DFT results

At the r2SCAN+rVV10 level, the reaction Zn-O + H2 → Zn-H + H-O of one molecule with one Zn-O bond in amorphous ZnSnO$_3$ network (at one 2 Å bond picked for a low transition state, with the attacked Zn bonded to 4 O, and the leaving O to 1 Zn and 2 Sn at angles of 102° and 117° to the bond, at the transition state) (remark: a learned potential made the glass; other bonds change too; reducing the cations instead may be far more favourable) shows a QTAIM charge of the attacked Zn center of 1.24 e, a Bader effective charge of the departing O atom of -1.28 e, a Bader charge of the molecule's attacking hydrogen of -0.27 e and an AIM charge on the hydrogen atom being transferred of 0.34 e. According to r2SCAN+rVV10, the reaction Zn-O + CH3OH → Zn-OCH3 + H-O of one molecule with one Zn-O bond in amorphous InGaZnO4 (at one 1.97 Å bond picked for a low transition state, with the attacked Zn bonded to 4 O, and the leaving O to 2 Zn and 2 In at angles of 84°, 113° and 166° to the bond, in the product) (remark: a learned potential made the glass; other bonds change too) has a QTAIM charge of the attacked Zn center of 1.31 e, a Bader effective charge of the departing O atom of -1.32 e, an AIM charge on the oxygen atom from the reactant molecule of -1.23 e and an AIM charge on the hydrogen atom being transferred of 0.65 e.